First-principles data

Q: What does r2SCAN+rVV10 give for CsRbSe2 [Pmc21]?
A: The computed band gap Eg is 1.53 eV.

Task: estimate the r2SCAN result for tetragonal AlPt₅Ta [P4/mmm].
Answer: volume per atom 15.8 A^3/atom

Q: What does r2SCAN+rVV10 give for rhombohedral InBiSe₃ [R3m]?
A: The volume per atom is 29.4 A^3/atom.

Task: estimate the HSE06 result for hexagonal ordered In₀.₅Ga₀.₅Te [P6₃mc].
Answer: volume per atom 35.8 A^3/atom

Task: estimate the r2SCAN result for a (101̄7)-oriented surface of rhombohedral Ni₇MgGe₄O₁₆ [R3̄m] (remark: may be polar).
Answer: surface energy γ 1.76 J m-2

Task: estimate the PBEsol result for a (001)-oriented surface of orthorhombic NiCa₂Si₃ [Fddd] (non-spin-polarized).
Answer: surface energy γ 1.23 J m-2

Task: estimate the r2SCAN+rVV10 result for orthorhombic Ti₃Bi₂K₂O₁₀ [Aea2].
Answer: volume per atom 13.2 A^3/atom

Task: estimate the r2SCAN+U result for orthorhombic Cu₂BaO₄ [Imma].
Answer: modulus of rigidity 26 GPa and modulus of elasticity in tension 70 GPa

Q: What does r2SCAN give for trigonal SnGaInTa₄C₂ [P3m1]?
A: The ΔHf is -0.43 eV per atom.

Task: estimate the G0W0@r2SCAN result for triclinic Ga₃InSe₅ [P1] (start: r²SCAN).
Answer: min. Eg^dir (G0W0, r2SCAN start) 3.20 eV and r2SCAN-based G0W0 direct–fundamental gap difference 0.07 eV

Q: What does r2SCAN+rVV10 give for trigonal Bi₃Al₂Ti₉Cs [P3̄m1]?
A: The volume per atom is 21.7 A^3/atom.

Task: estimate the HSE06 result for PbCd15Ga16O16N16 [P1].
Answer: D_calc 6.69 g cm⁻³

Task: estimate the r2SCAN result for monoclinic YCF [C2/m].
Answer: modulus of rigidity 37 GPa and modulus of elasticity in tension 96 GPa

Task: estimate the r2SCAN result for orthorhombic CuBS₂ [Pca2₁].
Answer: volume per atom 14.1 A^3/atom

Q: What does r2SCAN give for triclinic Mg₂Cu₂Li₂PH₄Cl₉ [P1]?
A: The bulk modulus K is 15 GPa.

Q: What does RPBE give for a (111)-oriented surface of orthorhombic Os₂HoB₂ [Fddd]?
A: The DFT-RPBE adsorption energy E_ads of H is -1.08 eV, the DFT-RPBE adsorption energy E_ads of N is -1.01 eV and the DFT-RPBE ΔΔE_ads(H − N) is -0.07 eV.